Computed values

* Zr4MgSn [I422]: DFT-HSE06 calculated band gap 0.0 eV
* Mg6Zn2N [P4/mmm]: DFT-HSE06 calculated band gap 0.0 eV
* InAl2BAs4 [P3m1]: optB88-vdW calculated band gap 0.0 eV
* Cs2CaCd2S4 [C2/m], under uniaxial strain of +2.4% in the [100] direction: HISS+SOC calculated band gap 3.5 eV
* cinnabar (HgS) [P3221], +1.5% uniaxial strain along [0001], other dimensions held: evGW0@r2SCAN calculated band gap 2.6 eV [experimental value: unstrained HgS (P3121): band gap = 2.0 eV (red form)]
* SrSnS2 [Cm], in the unit cell of SrSnSe2: HSEsol calculated band gap 1.3 eV
* LaAg3Si [I4mm]: DFT (LDA) calculated band gap 0.0 eV
* MgCd2WO6 [R3]: GW (G0W0@HSE06) calculated band gap 4.4 eV